Calculated properties

Q: What does PBE0-D3(BJ)/SMD//B3LYP-D4 give for the oxidation of the Ge–H bond in the SiGe cluster model Ge(SiH$_{3}$)(OH)$_{2}$–H by H$_{2}$O$_{2}$ in aqueous solution (microsolvated by 3 additional H2O, c(etchant) = 1 mol/L, oxidation in multiple steps) (remark: this method missed its lab check; the change with temperature is unreliable; ωB97M-V's barriers for Ge and SiGe are far above those from measured etch rates)?
A: The log10 of the Eyring rate constant per bond (s⁻¹) at 80 °C and 1 M etchant is -8.5.

Task: estimate the r2SCAN+rVV10 result for an α-In$_{2}$Se$_{3}$-structured AlGaS$_{2}$Se monolayer ordered S-Al-Se-Ga-S from its bottom face (the polar form is the one with its fourfold metal below, in a form with sixfold metals and the middle anion off-centre, on the polar form's lattice) (remark: not checked against measurements).
Answer: total energy referenced to the polar state -61.88 meV per 5-atom cell

Q: What does r2SCAN ΔSCF on r2SCAN+rVV10 geometries give for a C atom (bonded to 2 F and C, and to O of the surface) of intact adsorbed hexafluorobutadiene on hydroxylated monoclinic ZrO$_{2}$(-111) surface (4.5 bridging OH/nm²) (coverage 0.75 × 10¹⁴ cm⁻²) (remark: not checked against measurements)?
A: The C 1s BE shift (reference: C attached to C and 2 F in C$_{4}$F$_{6}$ vapor) is -0.55 eV, the initial-state C 1s binding energy shift with respect to C bound to 2 F and another C in gaseous C$_{4}$F$_{6}$ is 0.47 eV and the core-hole screening contribution to the C 1s binding energy shift with respect to C bound to 2 F and another C in gaseous C$_{4}$F$_{6}$ is -1.02 eV.

Task: estimate the r²SCAN result for Ge on Si's site next to interstitial Cu in alpha-quartz SiO2 [P3221] (charge +1) (remark: such values missed their lab check).
Answer: initial-state Si 2p core-level binding-energy shift relative to the perfect crystal (single atom 4.0 Å from the defect center, lower value of the 2 inequivalent sites at that distance) 0.71 eV and initial-state chemical shift of the silicon 2p binding energy, referenced to the perfect lattice, for the atom with the higher value of 2 distinct kinds lying 4.0 Å from the centre of the defect 1.18 eV

Task: estimate the RPBE result for Co diffusion along the bcc Nb Σ5[001](310) STGB (remark: the same calculation in r2SCAN missed its lab check; metastable, as the host can rebuild around the defect).
Answer: activation energy for diffusion along [001] (including any defect formation energy) 0.09 eV, activation energy for diffusion along [1-30] (including any defect formation energy) 0.09 eV, activation energy difference relative to bulk diffusion, along the easiest direction -1.98 eV and effective boundary activation energy with segregation, Q$_{gb}$ + E$_{seg}$, minus the bulk activation energy (lowest-Q direction) -2.21 eV

Task: estimate the r2SCAN molecular dynamics result for a recoiling S atom in WS2 (2H polytype, bonded to 3 W, 150-atom cell at 0 K, at r2SCAN+rVV10's lattice, kicked about 3° off [0001], 47° from pointing at a bonded neighbour, on a line that passes 0.2 Å from the S atom 3.1 Å ahead, one trajectory after a recoil of 35.7 eV) (remark: may be off, as a trajectory didn't conserve energy well).
Answer: recoil atom kinetic energy after 442.26 fs 4.06 eV, recoil atom kinetic energy after 664.46 fs 1.32 eV, recoil atom kinetic energy after 996.8 fs 0.20 eV and recoil atom kinetic energy after 1490.34 fs 0.26 eV

Q: What does rev-vdW-DF2 give for SiH$_{2}$I$_{2}$* → SiHI$_{2}$* + H* on Si-terminated C54-TiSi$_{2}$(111) with 8.8 Br/nm² preadsorbed (surface cell area 1.36 nm²) (remark: this method missed its lab check on clean surfaces' barriers; the surface itself rearranges; the layer rearranges into a lower form than its reference; the layer has a lower arrangement that the search missed; the barrier may be too high, as the path starts above the reactants' lowest state; counts from the reactant's rearranged layer; the top may be too high, as its layer is in a higher form than the reactant's; the search may have missed a lower arrangement of the layer; may include a further rebuilding of the surface; the layer is metastable)?
A: The activation barrier relative to the adsorbed reactant is 2.05 eV.

Q: What does r2SCAN+rVV10 give for the reaction Hf-O + H2 → Hf-H + H-O of one molecule with one Hf-O bond in amorphous-phase HfAl$_{2}$O$_{5}$ (local geometry of one site selected for a low transition state: Hf–O 1.93 Å, Hf–O–Hf 150°, 7 O nearest neighbours at the attacked Hf, 2 Hf at the leaving O) (remark: a learned potential made the glass; the attacked bond doesn't fully break)?
A: The ZPE correction to the reaction energy (from the gas-phase molecule and pristine glass) is 0.24 eV.

Task: estimate the HSE06 on r2SCAN+rVV10 geometries result for AlN:Si with compensating cation vacancies, layered hexagonal with the layers fixed flat, cation-site fractions 6.25% Si and 2.08% vacant (Al$_{44}$Si$_{3}$N$_{48}$ SQS supercell, one configuration, coherent with wurtzite (0001) at -1% biaxial strain) (remark: not checked against measurements).
Answer: top of the valence band relative to that in the wurtzite film after aligning at the anion sites 0.07 eV and conduction-band edge referenced to that of the wurtzite film, with anion-site alignment 0.66 eV

Q: What does transition-state theory with Eckart tunneling on PBE0-D3(BJ)//ωB97X-D3(BJ) give for the gas-phase protolysis Pt(CH3)2(cod) + H2O2 → Pt(CH3)(OOH)(cod) + CH4 (cod: 1,5-cyclooctadiene) (remark: the same calculation in ωB97M-V missed its lab check on rates)?
A: The decadic logarithm of the reaction rate constant in cm³ per molecule per second at 100 °C in the high-pressure limit is -28.8, the decadic logarithm of the reaction rate constant in cm³ per molecule per second at 200 °C in the high-pressure limit is -25.9, the decadic logarithm of the reaction rate constant in cm³ per molecule per second at 300 °C in the high-pressure limit is -23.9 and the decadic logarithm of the reaction rate constant in cm³ per molecule per second at 400 °C in the high-pressure limit is -22.5.

Q: What does PBEsol on HSE06 geometries give for the C$_{\mathrm{Al}}$–Zr$_{\mathrm{Al}}$ complex in alpha-Al$_{2}$O$_{3}$ [No. 167] (charge +1, spin 1/2, about C3 symmetry, nucleus: Al with 6 O at 1.84 to 1.96 Å, 2.96 Å from the atom with the most spin, mean of 3 alike) (remark: this charge is never the stable one)?
A: The ²⁷Al nuclear quadrupole coupling constant (NQCC) is 5.33 MHz and the site spin magnetisation (Voronoi-cell integration) is 0.003 electrons.

Q: What does RPBE//r2SCAN+rVV10 give for the removal of one surface atom as AsCl3(g) on clean In$_{0.5}$Ga$_{0.5}$As(110) surface after uptake of 16.5 Cl atoms/nm² (1.46 nm² surface cell) (remark: not checked against measurements; a rebuilt layer, which a real surface needn't reach; an upper bound; the alloy is an ordered stand-in)?
A: The minimum removal energy over the sites sampled, any ligands coming from the surface is 0.16 eV.

Q: What does DD-RSH-CAM give for Rh$_{\mathrm{Zn}}$ in MgZnSe$_{2}$ [No. 115] (ordered alloy)?
A: The PL FWHM (300 K, hole capture, initial charge -1) is 0.38 eV.

Task: estimate the HSE06 ΔSCF result for an O atom (bonded to 3 Hf at 1.99 to 2.14 Å; 2.2 Å from the defect's centre; 5.0 Å into the amorphous HfO2 from the other interface) at interstitial H (charge -1; 5.2 Å into the amorphous HfO2 from the interface) in a stack of amorphous HfO$_{2}$/amorphous SiO$_{2}$ heterostructure (remark: atoms' shifts narrowly missed their lab check; one small model of the interface; includes a wider rearrangement of the stack).
Answer: O 1s core-level shift with respect to the mean binding energy in the interior of a-HfO$_{2}$ without the defect -0.40 eV

Task: estimate the LDA on r2SCAN+rVV10 geometries result for anatase TiO$_{2}$ (101) (bulk I41/amd, free-standing slab, 6 cation layers) (2×1 cell with bare faces: 1 Y substituted for Ti, 1 H_i, 39 Å² cell, dopants in the central layers) (remark: not checked against measurements).
Answer: solution energy (taking up bixbyite Y2O3 and H2O and giving off rutile TiO2) 0.379 eV per Y and doping-induced change in vacuum-level offset (absolute value) 0.12 eV

Q: What does HSE06 on r2SCAN geometries give for an In atom (bonded to 5 O; 3.89 Å from the defect) at an O vacancy with one H 2.1 Å away (charge -1; as H on metal; the missing O was bonded to 3 In; the metals nearest to the vacant site are In at 1.7 Å, In at 1.8 Å, In at 2.2 Å, In at 3.6 Å and In at 3.9 Å) in a-In-Zn-O (cation ratio In:Zn = 5:1) (remark: such values missed their lab check, which had only other elements; a learned potential made the glass; the structure isn't a minimum in HSE06; metals trap two of the electrons, and in HSE06 such forms are almost never as stable as charge +1)?
A: The ¹¹⁵In quadrupolar coupling constant C_Q is -187 MHz.